{"formula": "trigonal CoFe₂", "sg": "P3̄m1, no. 164", "xc": "r2SCAN", "largest local moment [Bohr magnetons]": 2.95, "μ_0M [T]": 2.45, "unsigned degree of spin polarisation at E_F [%]": 32, "energy change from FM to the most stable non-FM ordering [meV per magnetic atom]": 266, "experiment": "CoFe2 (phase not stated): saturation magnetisation = 2.43 T (298 K, saturation induction, approximate composition)"}
{"formula": "monoclinic sodium aluminate (NaAlO₂)", "sg": "Cc, no. 9", "xc": "HSE06", "formation energy from the elements [eV per atom]": -2.60, "experiment": "NaAlO2 (Pna21): formation enthalpy = -1133 kJ/mol (298 K)"}